Calculated properties

| Crystal | Space group | Functional | Remark | Result |
|---|---|---|---|---|
| lithium nickel manganese oxide Li₁₀Ni₂Mn₃O₁₅ | C2/m, #12 | r²SCAN+U | - | formation enthalpy -2.0 eV per atom |
| NaGeAs | R3m | r²SCAN+rVV10 | - | effective mass of electrons 0.27 m₀ |
| Pd3In | Pmmn | DFT-LDA | - | volume 15 Å³/atom |
| spinel CdSc₂S₄ | - | a calculation of effective masses (r²SCAN on HSE06's structure, without spin-orbit coupling) | - | avg. mh* 0.89 m₀; m*_DOS,e 0.31 m₀; smallest principal value of the conduction-band effective mass tensor 0.33 m₀; largest principal value of the conduction-band effective mass tensor 0.33 m₀; energy separation to the next conduction band at the CBM 0.69 eV; hole density-of-states effective mass 2.32 m₀ |
| sodium mercury tin telluride Na₂HgSnTe₄ | I-4, #82 | r²SCAN+rVV10 | - | volume 37 Å³/atom |
| Ge₂SiSe₄ | Pc, #7 | r2SCAN meta-GGA | - | volume 29 Å³/atom |
| Sr6Si2NH | R-3 | r2SCAN meta-GGA | - | formation enthalpy -0.6 eV per atom |
| Sn₂O₃F₂ | C2/m, #12 | r2SCAN meta-GGA | - | calculated minimum direct band gap 2.12 eV |
| sodium oxide Na₂O₂ | P-62m, #189 | G₀W₀@r²SCAN, before the exciton | - | calculated fundamental gap from G0W0 without electron–hole interaction 6.05 eV |
| Pd-Cd compound Pd₃Cd | I4/mmm, #139 | r2SCAN meta-GGA | - | crystal density 11.30 g/cm^3; ΔE vs. competing phases 5 meV/atom; cohesive energy per atom 3.64 eV per atom; density of states at the Fermi level 0.94 per eV per atom |
| Ho2Yb7O10 | Cmcm | HSE06 hybrid DFT | 4f levels left out | calculated electronic band gap 0.8 eV |
| HAsO₂ | Pc, #7 | HSE06 hybrid DFT | - | calculated electronic band gap 5.6 eV |
| SrCa₂(O₂)₃ | C2, #5 | HSE06 hybrid DFT | - | calculated electronic band gap 5.2 eV |
| NbHSe2 | P63/mmc | optB86b-vdW | - | crystal density 6.14 g/cm^3; ΔE vs. competing phases -52 meV/atom |
| Ti-Nb-Cd compound TiNb₂Cd | Cmm2, #35 | r²SCAN+rVV10 | - | formation enthalpy 0.0 eV per atom |
| zinc hafnium nitride ZnHfN₂ | P3m1, #156 | r2SCAN meta-GGA | - | crystal density 9.37 g/cm^3; ΔE vs. competing phases -68 meV/atom; cohesive energy per atom 5.53 eV per atom |
| hafnium indium carbide Hf₂In₅C | R-3m, #166 | r²SCAN+rVV10 | - | magnetization M 0.0 Bohr magnetons per atom |
| α-Li₃Sb | - | a calculation of effective masses (r²SCAN on HSE06's structure, without spin-orbit coupling) | - | mh* along the lightest direction 0.59 m₀; highest hole effective mass in any crystal direction 1.79 m₀; separation ΔE between the top valence band and the next lower band at the hole band edge 0.00 eV; minimum CB to CB+1 separation ΔE_min around the CBM 3.62 eV; minimum splitting between the top two valence bands near the VBM 0.00 eV |
| HgAl2Se4 | Fd-3m | the Wannier-Mott model (on r²SCAN's masses and permittivity) | - | a_exc (Wannier-Mott) 89.5 Å; Wannier-Mott exciton binding energy 0.009 eV |
| CaPdGeSi₂ | I4mm, #107 | DFT (PBEsol) | - | formation enthalpy -0.6 eV per atom |
| Ag₆AsI₃ | R-3c, #167 | r²SCAN+D4 | - | crystal density 6.56 g/cm^3; density of states at the Fermi level 0.003 per eV per atom |
| TlOH·H₂O | Pc, #7 | rev-vdW-DF2, at 0 K, by one route | - | Ps 30.2 μC/cm2 |
| lithium indium tin selenide LiInSnSe₄ | I-4, #82 | r²SCAN+rVV10 | - | calculated electronic band gap 1.8 eV |
| 1T-PtSe2 | P-3m1 | linear response in PBEsol | - | electron-phonon coupling constant 0.26 |
| Th-Pd-Bi compound Th₂Pd₂Bi | P4/mbm, #127 | r²SCAN+rVV10 | - | volume 24 Å³/atom |
| CsAuS2 | P4/mbm | r²SCAN+rVV10 | - | volume 28 Å³/atom |
| K2TiO3 | Cmcm | HSE06 hybrid DFT | - | magnetization M 0.0 Bohr magnetons per atom |
| osmium aluminum boride OsAlB | Cmcm, #63 | time-dependent LDA | - | main EELS peak energy (TDDFT) 24.4 eV |
| YB₅C | P4mm, #99 | DFT (PBEsol) | - | crystal density 3.92 g/cm^3; density of states at the Fermi level 0.26 per eV per atom |
| potassium sodium titanium oxide KNaTiO₃ | C2/c, #15 | HSE06 hybrid DFT | - | volume 14 Å³/atom |
| Zr₅Ge₃B | P6₃/mcm, #193 | a learned potential, Reuss's bound at 300 K, on a structure that the potential relaxed and DFT didn't | - | MLIP-predicted bulk modulus (Reuss average) at 300 K 137.1 GPa |
| barium copper nitride Ba₂CuN₂ | I4/mmm, #139 | r²SCAN+rVV10 | - | volume 21 Å³/atom |